amorphous HfO2 on an amorphous SiO2 substrate, O atom (bonded to 3 Hf at 2.02 to 2.40 Å; 3.8 Å from the defect's centre; 4.3 Å into the amorphous HfO2 from the interface) at a regular Hf atom (as a self-trapping site) (charge -1; spin moment 1 μB; 2.0 Å into the amorphous HfO2 from the interface) in a stack / PBEsol ΔSCF on HSE06 geometries (remark: atoms' shifts narrowly missed their lab check; one small model of the interface; includes a wider rearrangement of the stack) / initial-state part of the O 1s shift (relative to the same atom without the defect) -0.18 eV / final-state (screening) part of the O 1s shift (relative to the same atom without the defect) -0.02 eV
bare hexagonal La2O3(0001), O atom (in ClMoO2; bonded to Mo, and to La of the surface; one of 2 alike) of the adsorbed product of the step MoO2Cl2 → MoO2Cl* + Cl*, coverage 0.83 per nm² / r²SCAN ΔSCF on r²SCAN+rVV10 geometries (remark: its lab check passed, but had no case like this; the substrate's O line converged slowly; the product may have lower forms) / initial-state part of the O 1s shift (relative to the substrate's own line) 1.02 eV
hydroxylated α-Al2O3(0001), with 15.3 bridging OH per nm², O atom (in C2H6AlO3; bonded to C and O; accepting an H bond from O) of the adsorbed product of the step O-AlMe2* + O3 → O-AlMe(OOOMe)* (earlier: AlMe3 monomer binds at O-H and loses Me as CH4), coverage 0.73 per nm² / r²SCAN ΔSCF on r²SCAN+rVV10 geometries (remark: its lab check passed, but had no case like this; the product may have lower forms) / initial-state part of the O 1s shift (relative to the substrate's own line) 3.22 eV
non-crystalline SiO2 carrying 4.1 OH per nm² of surface, O atom (bonded to O and Si of the surface) of adsorbed atomic O, adsorption density 0.69 nm⁻² / r²SCAN ΔSCF on r²SCAN+rVV10 geometries (remark: its lab check passed, but had no case like this; one small patch, and a learned potential made the glass; the surface is metastable, as it has a lower form; a bond of the surface opens) / initial-state part of the O 1s shift (relative to the substrate's own line) 1.64 eV
non-crystalline InGaZnO4 carrying 6.9 OH per nm² of surface, surface O atom (bonded to Zn and Ga, and to O of the adsorbate; 0.6 Å below the adsorbate-free surface's top heavy atom) beside intact adsorbed O3, adsorption density 0.86 nm⁻² / r²SCAN ΔSCF on r²SCAN+rVV10 geometries (remark: its lab check passed, but had no case like this; one small patch, and a learned potential made the glass; the surface is metastable, as it has a lower form; a bond of the surface opens) / initial-state part of the O 1s shift (relative to the substrate's own line) 1.95 eV
monoclinic HfO2, oxygen interstitial (O_i), charge +2, atom: O with 2 O at 1.47 to 1.51 Å and 2 Hf at 2.27 to 2.60 Å, part of the defect / r²SCAN ΔSCF (remark: such values missed their lab check) / initial-state part of the O 1s shift (relative to the mean over O's sites in the perfect crystal) 6.15 eV
p(2×2) asymmetric-dimer reconstruction of clean Si(100), O atom (bonded to C) of intact adsorbed CO2, adsorption density 0.85 nm⁻² / r²SCAN ΔSCF on r²SCAN+rVV10 geometries (remark: not checked against measurements) / initial-state part of the O 1s shift (relative to O bonded to C in gaseous CO2) -1.97 eV
amorphous Al2O3 on an amorphous InGaZnO4 substrate, O atom (bonded to 1 H at 0.97 Å, 1 Al at 1.94 Å, 1 Cu at 2.09 Å and 1 Ga at 2.10 Å; bonded to the added H and Cu; 0.7 Å into the amorphous InGaZnO4 from the interface) at Cu on Ga's site with added H (charge 0; spin moment 1 μB; 1.6 Å into the amorphous InGaZnO4 from the interface) in a stack / PBEsol ΔSCF on HSE06 geometries (remark: atoms' shifts narrowly missed their lab check; one small model of the interface) / initial-state part of the O 1s shift (relative to the same atom without the defect) 1.03 eV / final-state (screening) part of the O 1s shift (relative to the same atom without the defect) 0.47 eV
SiO2 on Si(110), O atom (bonded to 2 Si at 1.61 Å with an angle of 142°; 4.1 Å from the defect's centre; 3.6 Å into the amorphous SiO2 from the interface) at a Si dangling bond (backed by three O) (charge 0; spin moment 1 μB; 4.3 Å into the amorphous SiO2 from the interface) in a stack / PBEsol ΔSCF on HSE06 geometries (remark: atoms' shifts narrowly missed their lab check; one small model of the interface) / initial-state part of the O 1s shift (relative to the same atom without the defect) 0.00 eV / final-state (screening) part of the O 1s shift (relative to the same atom without the defect) 0.00 eV
HfO2/SiO2 bilayer on (001) silicon, O atom (bonded to 2 Si at 1.63 to 1.64 Å with an angle of 158°; 2.6 Å from the defect's centre; 0.1 Å into the Si from the Si/SiO2 interface at the channel's upper face) at interstitial H (charge 0; spin moment 1 μB; 0.2 Å into the Si from the Si/SiO2 interface at the channel's upper face) in a stack / PBEsol ΔSCF on HSE06 geometries (remark: atoms' shifts narrowly missed their lab check; one small model of the interface) / initial-state part of the O 1s shift (relative to the same atom without the defect) 0.10 eV / final-state (screening) part of the O 1s shift (relative to the same atom without the defect) 0.02 eV